First-principles data

1. Hf₂PdNi₃Al₂ in P-4m2, #115: PET-OMat-S (machine-learned potential) lowest optical phonon at the zone centre (negative if imaginary) 44.81 cm⁻¹
2. NaLa₂TaO₆ in P2₁/c, #14, +2.25% shear strain between [010] and [100]: CHGNet 0.3.0 (machine-learned potential) lowest optical phonon at the zone centre (negative if imaginary) 45.40 cm⁻¹
3. SrPbZnO₂ICl in Cm, #8: r²SCAN lowest optical phonon at the zone centre (negative if imaginary) 54.65 cm⁻¹
4. tetragonal CHN, at 1.5 GPa: DFT-LDA lowest optical phonon at the zone centre (negative if imaginary) 297.1 cm⁻¹
5. ordered ZnS₀.₅Te₀.₅ in R3m, #160: Stillinger-Weber (force field) lowest optical phonon at the zone centre (negative if imaginary) 49.31 cm⁻¹
6. LaHg₃Al in I4mm, #107, -1% biaxial strain in the (001) plane: SevenNet-l3i5 (machine-learned potential) lowest optical phonon at the zone centre (negative if imaginary) 24.18 cm⁻¹
7. 2H-SiC in P63mc, +6.75% shear strain between [11-20] and [1-100]: GGA-PBEsol lowest optical phonon at the zone centre (negative if imaginary) 247.6 cm⁻¹, mean electronic relative permittivity 7.205, long-wavelength refractive index (mean over directions) 2.684; vs observed: unstrained SiC (2H, P63mc): electronic permittivity 6.51 (in the basal plane), refractive index 2.6686 (at 500 nm)
8. Cd₄SnS₅ in I4/mmm, #139, at 2 GPa: GGA-PBEsol lowest optical phonon at the zone centre (negative if imaginary) 40.83 cm⁻¹
9. Sc₄Ga₂CN in P-3m1, #164: GGA-PBEsol lowest optical phonon at the zone centre (negative if imaginary) 73.81 cm⁻¹, resistivity from phonons at 300 K (in the basal plane) 62.77 μΩ cm, resistivity from phonons at 300 K (along c) 1848 μΩ cm, electron-phonon coupling constant λ 1.471, electrons' mean free path at 300 K 2.189 nm
10. hafnium nitride in P-62m, #189: WC lowest optical phonon at the zone centre (negative if imaginary) 103.1 cm⁻¹
11. ZrSi₄C₅ in I-4, #82: r²SCAN lowest optical phonon at the zone centre (negative if imaginary) 234.0 cm⁻¹
12. Pb2TiS3Se3 in P3m1, on the lattice of Sn2TiS3Se3: r2SCAN+D3(BJ) lowest optical phonon at the zone centre (negative if imaginary) 16.75 cm⁻¹
13. Na2ScBO4 in I-4: GGA-PBEsol lowest optical phonon at the zone centre (negative if imaginary) 125.8 cm⁻¹
14. BaLaZn₄ in P6/mmm, #191: SG4 lowest optical phonon at the zone centre (negative if imaginary) 45.79 cm⁻¹
15. MgHfN₂ in I4₁/amd, #141: GGA-PBEsol lowest optical phonon at the zone centre (negative if imaginary) 133.9 cm⁻¹, mean lattice thermal conductivity at 300 K 18.12 W/(m K), lattice thermal conductivity across the c axis at 300 K 19.05 W/(m K), lattice thermal conductivity along the c axis at 300 K 16.25 W/(m K), mean lattice thermal conductivity at 300 K with a single isotope of each element 18.47 W/(m K)
16. BaInAl in I4/mmm, #139: HSE lowest optical phonon at the zone centre (negative if imaginary) 48.48 cm⁻¹
17. LaMg in Cmcm, on the lattice of LaIn: HSE lowest optical phonon at the zone centre (negative if imaginary) 52.72 cm⁻¹
18. Heusler FeCo₂Ge in Fm-3m, #225: r²SCAN lowest optical phonon at the zone centre (negative if imaginary) 214.9 cm⁻¹
19. La₃FeBi in R3m, #160: HSE lowest optical phonon at the zone centre (negative if imaginary) -73.84 cm⁻¹
20. GaSbSe₄ in P-42c, #112, on the lattice of GaPSe4: HSE06+D3 lowest optical phonon at the zone centre (negative if imaginary) 42.01 cm⁻¹
21. ordered InAs₀.₂₅Sb₀.₇₅ in R3m, #160, on the lattice of In4PSb3: PET-OMAD-S (machine-learned potential) lowest optical phonon at the zone centre (negative if imaginary) 29.20 cm⁻¹
22. AgGa₃As₂S₂ in P-4m2, #115: PET-MAD-S 1.6 (machine-learned potential) lowest optical phonon at the zone centre (negative if imaginary) 40.47 cm⁻¹
23. lithium metatitanate in Cmmm, #65: SevenNet-0+D3(BJ) (machine-learned potential) lowest optical phonon at the zone centre (negative if imaginary) -131.4 cm⁻¹
24. SrZn₂P₂ in P-3m1, #164: GGA-PBEsol lowest optical phonon at the zone centre (negative if imaginary) 82.52 cm⁻¹, mean lattice thermal conductivity at 300 K 8.703 W/(m K), lattice thermal conductivity across the c axis at 300 K 10.15 W/(m K), lattice thermal conductivity along the c axis at 300 K 5.810 W/(m K), mean lattice thermal conductivity at 300 K with a single isotope of each element 9.210 W/(m K)
25. niobium arsenide in I4₁md, #109: DFT-LDA lowest optical phonon at the zone centre (negative if imaginary) 152.0 cm⁻¹
26. Ca2PdSe in R-3m: PET-OMat-S (machine-learned potential) lowest optical phonon at the zone centre (negative if imaginary) 87.41 cm⁻¹, mean lattice thermal conductivity at 300 K 1.822 W/(m K), lattice thermal conductivity across the c axis at 300 K 1.690 W/(m K), lattice thermal conductivity along the c axis at 300 K 2.086 W/(m K), mean lattice thermal conductivity at 300 K with a single isotope of each element 1.848 W/(m K)
27. PbSnTeSe in P2₁/m, #11, +1.2% shear strain between [100] and [010]: GGA-PBEsol lowest optical phonon at the zone centre (negative if imaginary) 31.68 cm⁻¹
28. KHg₂InSe₄ in I222, #23: GGA-PBEsol lowest optical phonon at the zone centre (negative if imaginary) 34.33 cm⁻¹, mean electronic relative permittivity 7.013, long-wavelength refractive index (mean over directions) 2.648
29. LaAgCuZn₃ in P-6m2, #187: PET-MAD-S 1.6 (machine-learned potential) lowest optical phonon at the zone centre (negative if imaginary) 76.89 cm⁻¹
30. Al₂NP in R3m, #160: PET-OMat-S (machine-learned potential) lowest optical phonon at the zone centre (negative if imaginary) 76.39 cm⁻¹
31. Hf4NiGe in I422: GGA-PBEsol lowest optical phonon at the zone centre (negative if imaginary) 49.43 cm⁻¹
32. HfZrMoRh in F-43m: PET-OMat-S (machine-learned potential) lowest optical phonon at the zone centre (negative if imaginary) 148.7 cm⁻¹